First-principles data

monoclinic GaAl3Fe2 (space group #5) ((001)-plane biaxial strain: -1%) was studied in DFT (r2SCAN), where its lattice constant a equals 4.538 Å, its lattice constant b equals 7.657 Å, its lattice constant c equals 4.826 Å, its density equals 5.873 g/cm³, its mean distance to the nearest neighbour equals 2.487 Å and its shortest distance from Ga to its first shell of neighbours equals 2.498 Å.